Calculated properties

K$_{2}$CuVS$_{4}$ (space group Fddd)
functional: r²SCAN+rVV10
nearest neighbours (V–S): 2.16 Å
nearest neighbours (Cu–S): 2.28 Å
nearest neighbours (K–S): 3.25 Å

Cs$_{2}$NaAu$_{3}$(CN)$_{6}$ (space group P6$_{3}$/mmc)
functional: DFT-r2SCAN
highest phonon frequency: 2225 cm-1
mean phonon frequency: 433 cm-1
Debye temperature of the mean phonon frequency: 831 K
widest phonon gap: 1718 cm-1
zero point energy: 80.5 meV/atom
isochoric specific heat at 298 K: 0.341 J/(g K)

ordered Hf$_{0.5}$Zr$_{0.5}$O$_{2}$ (space group Cmmm), Zr 3d5/2
functional: DFT-HSE06
binding energy from the valence band top: 178.22 eV

HgIn$_{4}$P$_{4}$S (space group R3m)
functional: r²SCAN+rVV10 and r²SCAN
elastic constant (C11): 114 GPa
elastic constant (C12): 47.0 GPa
elastic constant (C13): 42.3 GPa
elastic constant (C33): 127 GPa
elastic constant (C44): 25.6 GPa
elastic constant (C14): -10.6 GPa